DFT results

With r2SCAN+U, we obtain for the (210) NbMoO4 surface (Pca21, #29) a surface energy of 1.38 J/m².
Calculations on the (120) CsRb2AuPb2Sn2 surface (Pmmn, #59) with r2SCAN+rVV10 (remark: perhaps lowered by a distortion) yield a surface energy of 0.35 J/m².